crystal & symmetry & system & method & remark & defect formation energy [eV] \\
\hline
normal spinel MgIn2O4 & - & neutral In vacancy (VIn), 28-atom supercell, referenced to the pure elements & r2SCAN & - & 8.9 \\
MgHgZnTe3 & P3m1 & neutral Hg vacancy, 24-atom cell, from the pure elements & PBEsol & doubtful & 1.7 \\
TaW6Mo & P2/m, monoclinic & neutral Mo-on-Ta antisite defect (MoTa), 32-atom supercell, referenced to the pure elements & PBEsol & - & 0.2 \\
Pb2SSe & R-3m & neutral Pb-on-Se antisite, 52-atom cell, from the pure elements & SevenNet-l3i5 (machine-learned potential) & - & 2.3 \\
Rh2CoNiAl4 & P4/mmm, tetragonal & neutral Al vacancy (VAl), 32-atom supercell, referenced to the pure elements & PET-OMat-S (machine-learned potential) & - & 2.2 \\
TaTi3Si2Ge2 & Pmmm, orthorhombic & neutral Ti vacancy (VTi) (site 1 of 3), 32-atom supercell, referenced to the pure elements & r2SCAN & doubtful: it includes the strain energy of another functional's geometry & 1.8 \\
Ga3AlP4 & Pmm2, orthorhombic & neutral P-on-Ga antisite defect (PGa) (site 2 of 2), 32-atom supercell, referenced to the pure elements & PET-MAD-S 1.6 (machine-learned potential) & - & 2.5 \\
Ti4Cr2CN & P-3m1, trigonal & neutral C vacancy (VC), 32-atom supercell, referenced to the pure elements & PET-OMat-S (machine-learned potential) & - & 1.8 \\
Y2ScInN4 & R3m, rhombohedral & neutral Y vacancy (VY) (site 1 of 2), 32-atom supercell, referenced to the pure elements & PBEsol & - & 8.8 \\
Bi2Se3 & Pnma & neutral Se vacancy (site 2 of 3), 40-atom cell, Bi-rich & PBE+D3(BJ) & - & 1.1 \\
Ge3Si2C & P3m1, trigonal & neutral C vacancy (VC), 24-atom supercell, referenced to the pure elements & LDA & doubtful: it includes the strain energy of another functional's geometry & -2.3 \\
RuIrCo & P3m1, trigonal & neutral Ru vacancy (VRu), 27-atom supercell, referenced to the pure elements & r2SCAN & doubtful: it includes the strain energy of another functional's geometry & 1.5 \\
trigonal Se & P3_221, trigonal & neutral Se self-interstitial (Se_i), 27-atom supercell, referenced to the pure elements & PBE & doubtful & 1.1 \\
Bi3SbTe6 & - & neutral Te vacancy (VTe) (site 1 of 6) in a sheet, 20-atom supercell, referenced to the pure elements & PBE & - & 1.3 \\
InGaAs2 & P1, triclinic & neutral H in an interstitial position (H_i), 24-atom supercell, referenced to the pure elements & PBE & doubtful & 1.3 \\
Sn3Ge3N8 & P-6, hexagonal & neutral Sn vacancy (VSn), 28-atom supercell, referenced to the pure elements & PET-OMat-S (machine-learned potential) & - & 7.7 \\